- a free-standing (101) film of 6 cation layers cut from tetragonal (P42/nmc) Hf0.5Zr0.5O2, indexed on a 3.6 × 3.6 × 5.2 Å cell, Hf and Zr in alternate planes, bare, doped with 2 N for O and 1 O vacancy per 45 Å² cell, dopants in the outermost cation layer: r2SCAN on r2SCAN+rVV10 geometries (remark: not checked against measurements; the doped film is only metastable) solution energy (taking up NH3 and giving off H2O) 2.572 eV per N, change on doping in the vacuum-level step (face near the dopants minus far face) 0.22 eV
- free-standing (001) slab of polar orthorhombic (Pca21) HfO2 with 6 cation layers, polar axis c, 1×2 cell, with 2 × (OH⁻ added on the positive face and H⁺ added on the negative face), doped with 1 N for O and 1 F for O per 52 Å² cell, dopants in the outermost cation layer at the polarization's negative face: r2SCAN on r2SCAN+rVV10 geometries (remark: not checked against measurements) solution energy (taking up HF and NH3 and giving off H2O) 0.137 eV per N